Calculated properties

According to PW91, 1T-Li<sub>2</sub>MnO<sub>2</sub>(0001) (20.9 Å slab) has an E<sub>vac</sub> − E<sub>CBM</sub> of 0.62 eV.
When Mg2O4Si (Fd-3m) is measured, the formation enthalpy is -2133.2 kJ/mol (γ (spinel), 298 K, assessed from calorimetry and phase equilibria). At the PBEsol level, gamma-Mg<sub>2</sub>O<sub>4</sub>Si shows an E<sub>f</sub> of -2.80 eV atom⁻¹.
At the r2SCAN level, Ca replacing La (Ca<sub>La</sub>) (next to 7 Br and 2 Cl) in Br<sub>2</sub>ClLa [Pm, monoclinic] (25% Ca doping) shows a cell parameter a of 7.850 Å, a lattice parameter b of 4.349 Å, a c of 8.146 Å, a doped-site bond distance d<sub>avg</sub>, averaged over the 9 nearest neighbours of 3.082 Å and a relative change in volume per atom of 0.554 %.
At the PBEsol level, a neutral S-on-Cu antisite in CuCrS2 [R3m] (under +3% of biaxial strain in the (0001) plane, 28-atom cell) shows a total spin moment m<sub>s</sub> of the cell of 20 μB and a highest spin moment of any atom of 2.869 μB.